crystal & space group & system & method & result \\
\hline
BaCaIr$_2$O$_6$ & P4/mmm, #123 & at p = 3 GPa & optB88-vdW & density of states within about 0.2 eV of the Fermi level 0.546 states/eV per atom \\
TiTaGe$_2$ & Pmm2, #25 & - & r2SCAN & density of states within about 0.2 eV of the Fermi level 0.403 states/eV per atom; mean Fermi velocity 6.715 10⁵ m/s \\
PbGe$_7$ & P3m1, #156 & uniaxially strained by +2% along [0001], zero transverse strain & PBE & density of states within about 0.2 eV of the Fermi level 0.156 states/eV per atom; energy relative to the unstrained cell 3.552 meV/atom; uniaxial stress, positive in tension 2.164 GPa \\
Cu$_2$NF & P$\bar{4}$m2, #115 & - & PBE & density of states within about 0.2 eV of the Fermi level 0.337 states/eV per atom; mean Fermi velocity 3.414 10⁵ m/s \\